C$_{3}$H$_{3}$BrO$_{2}$ (Cmc2$_{1}$) (at a pressure of 1 GPa) was studied in DD-r2SCANH, where its calculated min. direct gap equals 5.626 eV and its median photon energy of the optical transitions equals 12.22 eV. Within r2SCAN+rVV10, Bi$_{4}$SiTe$_{7}$ (P$\bar{3}$m1) (-0.75% isotropic strain within the (0001) plane) is found to have a calculated min. direct gap of 0.800 eV. Measurements on unstrained TeZn (zinc blende, F-43m) find a hole mass of 0.6 m_e (single value). Measurements on unstrained TeZn (zincblende, F-43m) find a band gap of 2.3 eV. TeZn (P6$_{4}$22) ((10$\bar{1}$0)-plane biaxial strain: -3%, cell clamped out of plane) was studied in HSE06, where its calculated min. direct gap equals 1.456 eV, its hole effective mass (harmonic mean over directions) equals 0.231 m₀, its energy relative to the unstrained structure equals 20.85 meV/atom and its average in-plane stress (tensile positive) equals -4.418 GPa. In the lab, unstrained BrCs (CsCl type, Pm-3m) shows a band gap of 7.3 eV (mostly low-temperature values). Within MS0, BrCs (Pm$\bar{3}$m) (in the unit cell of TlBr) is found to have a calculated min. direct gap of 5.238 eV. Within HSE06, Mg$_{2}$Se$_{2}$Te$_{5}$Zn$_{5}$ (R3m) is found to have a calculated min. direct gap of 1.582 eV. C$_{2}$N$_{2}$Te$_{3}$ (Pnma) (at a pressure of 0.5 GPa) was studied in HSE06, where its calculated min. direct gap equals 2.264 eV. Al$_{3}$AsGa$_{4}$P$_{6}$ (R3m) ((10$\bar{1}$0)-plane biaxial strain: +1%, cell clamped out of plane) was studied in r2SCAN, where its calculated min. direct gap equals 1.923 eV. Within LAK, HfLaO$_{6}$Sb (P312) is found to have a calculated min. direct gap of 4.272 eV. In experiments on unstrained BaTiO3 (tetragonal, P4mm), the smallest direct gap is 3.13 eV (single crystal, 298 K, from k^2 extrapolation, optical absorption edge). Within HSE06, BaTiO3 (Amm2) (+4.5% shear strain between [010] and [100]) is found to have a calculated min. direct gap of 4.253 eV, an energy relative to the unstrained structure of 10.28 meV/atom and a shearing stress (τ) of 5.652 GPa. Within HSE12, ClGaS (Amm2) (-0.75% isotropic strain within the (001) plane) is found to have a calculated min. direct gap of 4.602 eV. CH5NO2 (Pc) was studied in r2SCAN+D4, where its calculated min. direct gap equals 5.260 eV. In experiments on AgAlTe2 (chalcopyrite, I-42d) at ambient pressure, the band gap is 2.27 eV (direct). chalcopyrite AgAlTe$_{2}$ (at a pressure of 3 GPa) was studied in LMBJ, where its calculated min. direct gap equals 2.212 eV. Within TPSSh, ilmenite-type O$_{3}$SiZn is found to have a calculated min. direct gap of 5.337 eV. Br$_{4}$MoO (I4) was studied in B3PW91, where its calculated min. direct gap equals 1.571 eV. Pb3MoO6 (C2/m) (on the lattice of Ca3MoO6) was studied in LDA (remark: doubtful: the gap is so narrow that the bands may be crossed or inverted), where its calculated min. direct gap equals 0.160 eV. Cd$_{4}$HgSe$_{3}$Te$_{2}$ (Cm) was studied in HSE06, where its calculated min. direct gap equals 0.601 eV.